unmodified rhodium (111), ordered monolayer of the carboxylic acid C11H5F17O2 (R-COOH → RCOO* + ½ H2, R = 1H,1H,2H,2H-perfluorodecyl), molecules packed at 2.68 per nm², 1 to a cell | rev-vdW-DF2 (remark: this kind of calculation missed its lab check) | monolayer thickness (from the uncoated surface's top atom to the molecules', not counting H) 12.5 Å